DFT results

RbO3F in R3m
functional: r2SCAN
crystallographic density Dx: 2.684 g cm⁻³
lattice constant a: 5.522 angstrom